First-principles data

According to HSE06 hybrid DFT, an oxygen divacancy (V_O–V_O) in α-quartz SiO₂ (P3₂21) (charge +1, spin 1/2, about C1 symmetry, nucleus: O with 2 Si at 1.61 to 1.64 Å, 3.35 Å from the atom with the most spin) (remark: this charge is never the stable one) has a principal ¹⁷O hyperfine value (smallest in size) of -19.1 MHz, a principal ¹⁷O hyperfine value (middle in size) of -19.5 MHz, a principal ¹⁷O hyperfine value (largest in size) of -32.7 MHz and a core-polarization part of the isotropic ¹⁷O hyperfine coupling of 3.12 MHz.